Calculated properties

At the DFT (r2SCAN) level, Hf2TaNbC4 [R-3m] shows a unit-cell parameter a of 3.213 angstrom and a lattice constant c of 31.58 angstrom.